Simulation summary

When CoCu2Al (R-3m) is calculated with DFT-PBEsol, the unit cell dimension a is 2.589 Å, the lattice constant c is 24.77 Å, the density is 7.382 g/cc and the ⟨d_NN⟩ is 2.533 Å. When RhCuAl4 (P4/mmm) is calculated with DFT-r2SCAN, the unit cell dimension a is 4.254 Å, the lattice constant c is 5.447 Å, the density is 4.623 g/cc, the ⟨d_NN⟩ is 2.525 Å, the minimum first-shell distance around Rh is 2.525 Å and the largest Rh–ligand distance in the first coordination shell is 2.723 Å.